Q: What does rev-vdW-DF2 give for the reaction IrF6* → IrF5* + F* on Ir(211) precovered with 7.3 NH per nm² (1.09 nm² cell) (remark: this method missed its lab check on clean surfaces' barriers; the layer rearranges into a higher form than its reference, and a lower one may exist)?
A: The transition-state energy referenced to the vapor-phase reactant is -2.44 eV.

Task: estimate the optB88-vdW//rev-vdW-DF2 result for the reaction Mo((CH3)3CN)2(N(CH3)2)2* → Mo((CH3)3CN)2(CH3NCH2)(N(CH3)2)* + H* on Si-terminated tetragonal MoSi2(112) precovered with 1.8 (CH3)3CN per nm² (1.65 nm² cell) (remark: the same calculation in rev-vdW-DF2 missed its lab check on clean surfaces' barriers; the barrier may be far too high, as the path may not begin at the reactant's lowest pose; the surface itself rearranges; only an estimate, as no saddle converged).
Answer: transition-state energy referenced to the vapor-phase reactant -0.95 eV and ΔETS relative to the clean surface (gas-phase reference for both) 0.91 eV

Q: What does rev-vdW-DF2 give for Si2H6(a) → SiH3SiH2(a) + H(a) on the Ru(10-15) surface with a preadsorbed oxygen density of 8.9 atoms/nm² (1.35 nm² cell) (remark: this method missed its lab check on clean surfaces' barriers; the search may have missed a lower arrangement of the layer; the barrier may be too low, as DFT didn't follow the whole path)?
A: The transition-state energy referenced to the vapor-phase reactant is -1.09 eV.

Task: estimate the r2SCAN+rVV10//rev-vdW-DF2 result for the cleavage of adsorbed SiH3Cl to adsorbed SiH3 plus adsorbed Cl on Ru/Si-terminated CsCl-type RuSi(110) precovered to 16.5 Ru per nm² (0.97 nm² cell) (remark: the same calculation in rev-vdW-DF2 missed its lab check on clean surfaces' barriers; the surface itself rearranges; may include the slab's own magnetism; the program warned about an electronic state; only an estimate, as no saddle converged; a reactant or product has no intact minimum).
Answer: transition-state energy referenced to the vapor-phase reactant -0.27 eV

Q: What does RPBE//rev-vdW-DF2 give for the reaction Mo(PhEt)2* → Mo(PhEt)* + PhEt* on Mo(110) precovered with 4.6 O per nm² (1.75 nm² cell, PhEt: ethylbenzene) (remark: the path may rise further; any barrier to entering the layer is left out; only an estimate, as no saddle converged)?
A: The transition-state energy referenced to the vapor-phase reactant is 1.49 eV.

Task: estimate the r2SCAN+rVV10//rev-vdW-DF2 result for the dissociation of adsorbed Rh(CH2CHCH2)(CO)2 into adsorbed Rh(CH2CCH2)(CO)2 and adsorbed H on the Si-terminated (011) surface of MnP-type RhSi (b < a < c setting) precovered with 20.2 Rh per nm² (1.58 nm² cell) (remark: the same calculation in rev-vdW-DF2 missed its lab check on clean surfaces' barriers; the surface itself rearranges).
Answer: transition-state energy referenced to the vapor-phase reactant -4.18 eV and ΔETS relative to the clean surface (gas-phase reference for both) -3.00 eV

Q: What does RPBE//rev-vdW-DF2 give for SiH3Cl(ads) → SiH3(ads) + Cl(ads) on Si-terminated NiSi2(111), CO-precovered at 7.8 nm⁻² (1.15 nm² cell) (remark: the layer has a lower arrangement that the search missed; the surface itself rearranges; counts from the reactant's rearranged layer; the top may be too high, as its layer is in a higher form than the reactant's; the layer is metastable)?
A: The transition-state energy referenced to the vapor-phase reactant is 1.47 eV.

Task: estimate the rev-vdW-DF2 result for the reaction Al(CH3CH(CH2)CH3)3* → Al(CH3CH(CH2)CH3)2* + CH3CH(CH2)CH3* on Al/Sc-terminated Al3Sc(111) precovered with 2.5 (Cp) per nm² (2.03 nm² cell) (remark: this method missed its lab check on clean surfaces' barriers; the surface itself rearranges; any barrier to entering the layer is left out).
Answer: transition-state energy referenced to the vapor-phase reactant -0.21 eV

Task: estimate the r2SCAN+rVV10//rev-vdW-DF2 result for HCl* decomposition into Cl* and H* on the Si-terminated (112) surface of the tetragonal polymorph of WSi2 precovered with 8.0 Cl atoms per nm² (1.24 nm² cell) (remark: the same calculation in rev-vdW-DF2 missed its lab check on clean surfaces' barriers; the layer has a lower arrangement that the search missed; the surface itself rearranges; counts from the reactant's rearranged layer; may include a further rebuilding of the surface).
Answer: transition-state energy referenced to the vapor-phase reactant 0.36 eV and ΔETS relative to the clean surface (gas-phase reference for both) 0.43 eV

Task: estimate the rev-vdW-DF2 result for the reaction PtCl2(CO)2* → PtCl2(CO)* + CO* on Si-terminated PtSi(011) (axes b < a < c) precovered with 2.5 H per nm² (1.58 nm² cell) (remark: this method missed its lab check on clean surfaces' barriers; a lower path, on which other bonds change too, may exist; any barrier to entering the layer is left out).
Answer: transition-state energy referenced to the vapor-phase reactant -1.53 eV

Task: estimate the RPBE//rev-vdW-DF2 result for SiH4* dissociation into SiH3* and H* on Si-terminated TaSi2(10-12) with 7.9 preadsorbed Br atoms per nm² (1.53 nm² cell) (remark: the layer has a lower arrangement that the search missed; the surface itself rearranges; the layer rearranges into a higher form than its reference, and a lower one may exist; may include a further rebuilding of the surface; getting through the layer probably has a higher barrier).
Answer: transition-state energy referenced to the vapor-phase reactant 1.85 eV

Q: What does rev-vdW-DF2 give for the reaction Ru(dmbd)(CO)3* → Ru(CH3C(CH2)C(CH2)CH2)(CO)3* + H* on Al-terminated RuAl(100) precovered with 1.2 dmbd per nm² (1.61 nm² cell, dmbd: 2,3-dimethylbutadiene) (remark: this method missed its lab check on clean surfaces' barriers; the barrier may be far too high, as the path may not begin at the reactant's lowest pose; any barrier to entering the layer is left out)?
A: The transition-state energy referenced to the vapor-phase reactant is 0.28 eV.